[r2SCAN+U and HSE06] orthorhombic Mo2 O12 Y5 (#31): high-frequency dielectric constant = 4.45, lattice contribution to the static dielectric constant = 11.2, n = 2.11, n_max − n_min = 0.319, sub-bandgap reflectance = 0.127, electronic polarizability volume = 32.2 Å³ per formula unit
[r2SCAN meta-GGA] BaCu2O4 (I41/a): high-frequency dielectric constant = 8.25, lattice contribution to the static dielectric constant = 4.47, n = 2.87, n_max − n_min = 0.753, sub-bandgap reflectance = 0.234, electronic polarizability volume = 15.7 Å³ per formula unit
[r2SCAN+U] monoclinic Co1 O4 Te1 (#14): O rms displacement from equilibrium along a, ⟨u_a²⟩^(1/2), at 298 K = 0.075 angstrom, rms vibrational amplitude of O in the b direction at 298 K = 0.080 angstrom, rms vibrational amplitude of oxygen in the c direction at 298 K = 0.076 angstrom
[r2SCAN meta-GGA] cubic Cd1 Se8 Zn7 (#216): high-frequency dielectric constant = 6.45, lattice contribution to the static dielectric constant = 3.20, n = 2.54, n_max − n_min = 0.000, sub-bandgap reflectance = 0.189, electronic polarizability volume = 57.8 Å³ per formula unit
[r2SCAN+rVV10 and HSE06] rhombohedral Gd1 Na1 Se2 (#166): max. polar LO freq. = 221 cm⁻¹
[r2SCAN+rVV10] BaCa2SbP (P4mm), at 300 K: lattice thermal conductivity (kL) = 2.6 W/m·K, lattice thermal conductivity without isotope scattering = 2.6 W/m·K, phonon thermal conductivity κph in grains of size 100 nm = 1.8 W/m·K, phonon thermal diffusivity Dph = 2.5 mm²/s, constant-volume heat capacity = 1.04 MJ/(m³ K), Cv-weighted anharmonic phonon linewidth as % of frequency = 2.2
[r2SCAN with spin–orbit coupling] cubic Mg1 Se4 Zn3 (#215), conduction electrons: largest ratio of power factor to scattering time at 300 K = 1.5 ×10¹⁰ W/(m K² s), largest ratio of power factor to scattering time at 600 K = 4.2 ×10¹⁰ W/(m K² s), largest ratio of power factor to scattering time at 900 K = 7.6 ×10¹⁰ W/(m K² s)
[r2SCAN+rVV10] rhombohedral germanium(II) selenide (#166), temperature: 600 K: lattice thermal conductivity (kL) = 2.6 W/m·K, lattice thermal conductivity without isotope scattering = 2.6 W/m·K, phonon thermal conductivity κph in grains of size 100 nm = 2.1 W/m·K, phonon thermal diffusivity Dph = 1.5 mm²/s, constant-volume heat capacity = 1.73 MJ/(m³ K), Cv-weighted anharmonic phonon linewidth as % of frequency = 3.7
[r2SCAN meta-GGA] NaBeAs (P63/mmc), at 300 K: ω at 50% κph accumulation = 105 cm⁻¹, ω at 90% κph accumulation = 216 cm⁻¹
[r2SCAN meta-GGA] rhombohedral Bi2 Ca1 Hf1 O6 (#146) (remark: signs depend on the cell's orientation): piezoelectric stress constant (e11) = -0.71 C/m², piezoelectric stress constant (e14) = -1.03 C/m², piezoelectric stress constant (e15) = -2.23 C/m², piezoelectric stress constant (e22) = -2.28 C/m², piezoelectric stress constant (e31) = -3.09 C/m², piezoelectric stress constant (e33) = -2.27 C/m²
[r2SCAN meta-GGA] Ag5AuF4 (Cm): C11 = 138 GPa, C12 = 89.4 GPa, C13 = 56.7 GPa, C22 = 102 GPa, C23 = 53.1 GPa, C33 = 93.9 GPa
[r2SCAN meta-GGA] orthorhombic Mg1 O6 Pd1 Pt2 (#65), temperature: 600 K: lattice contribution to the thermal conductivity parallel to a = 12 W/m·K, lattice thermal conductivity along the b axis = 8.9 W/m·K, phonon thermal conductivity parallel to c = 17 W/m·K
[HSE06 with spin–orbit coupling] orthorhombic potassium metazirconate (#62), conduction electrons: Seebeck coefficient S at T = 900 K and doping concentration 1e+18 cm⁻³ = -557 μV/K, Seebeck coefficient S at T = 900 K and doping concentration 1e+19 cm⁻³ = -360 μV/K, Seebeck coefficient S at T = 900 K and doping concentration 1e+20 cm⁻³ = -175 μV/K
[r2SCAN+rVV10] trigonal As1 Ca1 Mg2 Sb1 (#156), temperature: 300 K: lattice thermal conductivity (kL) = 4.5 W/m·K, lattice thermal conductivity without isotope scattering = 4.6 W/m·K, phonon thermal conductivity κph in grains of size 100 nm = 3.0 W/m·K, phonon thermal diffusivity Dph = 3.0 mm²/s, constant-volume heat capacity = 1.52 MJ/(m³ K), Cv-weighted anharmonic phonon linewidth as % of frequency = 1.3
[r2SCAN+rVV10 and HSE06] monoclinic Au1 F6 Pd2 (#12): static dielectric constant κ = 4.8
[r2SCAN meta-GGA] rhombohedral Na1 O6 Ru1 Sr3 (#167), temperature: 300 K: lattice thermal conductivity (kL) = 5.0 W/m·K, lattice thermal conductivity without isotope scattering = 5.0 W/m·K, phonon thermal conductivity κph in grains of size 100 nm = 3.5 W/m·K, phonon thermal diffusivity Dph = 2.0 mm²/s, constant-volume heat capacity = 2.45 MJ/(m³ K), Cv-weighted anharmonic phonon linewidth as % of frequency = 1.7